Calculated properties

[r2SCAN+rVV10 shifted to the HSE06 gap] (NH4)2Cu(PO3F)2·2H2O in C2/m: refractive index at 589 nm normal to the bc plane = 1.50, refractive index at 589 nm for light polarized along c = 1.50, index of refraction along b at a wavelength of 589 nm = 1.56
[r2SCAN] In₄GaBi intermetallic in Immm, #71: volume-normalized absorption cross section of a small nanosphere in water (400–700 nm) = 6.1 μm²/μm³, volume-normalized absorption cross section of a small nanosphere in water (700–1350 nm) = 1.7 μm²/μm³
[r2SCAN] ZrFeAl₃ intermetallic in Pnma, #62: single-crystal elastic constant C11 = 195 GPa, single-crystal elastic constant C12 = 50.5 GPa, single-crystal elastic constant C13 = 68.3 GPa, single-crystal elastic constant C22 = 192 GPa, single-crystal elastic constant C23 = 82.9 GPa, single-crystal elastic constant C33 = 190 GPa
[r2SCAN+rVV10] antifluorite potassium hexachlororhenate(IV): ΔE_hull = 0.0 meV atom⁻¹, crystal binding energy relative to isolated atoms = 3.60 eV/atom, calculated density = 3.44 g/cm³, formation energy E_f calculated with spin–orbit coupling (SOC) = -1.627 eV/atom; vs experimental value: density 3.34 g/cm³, formation enthalpy -1310.4 kJ/mol (298 K)
[r2SCAN+rVV10] potassium calcium protactinium selenide K₂CaPaSe₄ in P2/m, #10: conduction-band effective mass = 5.80 m_0
[r2SCAN] Sc₂Mg₆Zr intermetallic in P6/mmm, #191: volume per atom = 23 Å3/atom
[r2SCAN shifted to the HSE06 gap] NaCu(SO₄)F in C2/c, #15: photon energy hν at the 1 per micron onset of direct absorption = 4.39 eV, calculated absorption onset energy minus bandgap = 0.03 eV, photon energy hν at the 10 per micron onset of direct absorption = 4.86 eV, absorption coefficient at 589 nm from direct transitions = 0.00 per μm, maximum theoretical PV efficiency for a 0.5-micrometer-thick absorber (direct absorption only) = 0.0 %
[r2SCAN+U] lithium lead titanium fluoride LiPbTiF₆ in Cc, #9: shortest Ti–F bond length = 1.93 angstrom, shortest Li–F bond length = 1.99 angstrom, shortest Pb–F bond length = 2.42 angstrom
[r2SCAN+U] scandium zirconium vanadium oxide ScZrV₂O₆ in P1, #1: ΔE_hull = 38 meV atom⁻¹, calculated density = 4.89 g/cm³
[r2SCAN+U] orthorhombic bismuth manganite: average manganese spin moment with its induced spin polarisation included = 4 μB
[r2SCAN shifted to the HSE06 gap] cesium sodium gold oxide CsNa₂AuO₂ in Pnnm, #58: photon energy hν at the 1 per micron onset of direct absorption = 3.45 eV, calculated absorption onset energy minus bandgap = 0.26 eV, photon energy hν at the 10 per micron onset of direct absorption = 3.96 eV, absorption coefficient at 589 nm from direct transitions = 0.00 per μm, maximum theoretical PV efficiency for a 0.5-micrometer-thick absorber (direct absorption only) = 1.5 %
[r2SCAN] SnGe2O4 in P42/mbc: Pugh's ratio B/G = 2.61, longitudinal wave speed c_L = 4.66 km/s, v_t = 2.35 km/s, average acoustic velocity = 2.63 km/s, Θ_D = 317 K, minimum lattice thermal conductivity κ_min = 0.85 W m-1 K-1